Nb2CrN3 (space group Immm) | r2SCAN+rVV10 | DOS near E_F (about ±0.2 eV) 0.418 states/eV per atom | electron spin polarization in an energy window around E_F 28.74 % | largest local spin magnetic moment μ_spin 2.833 μ_B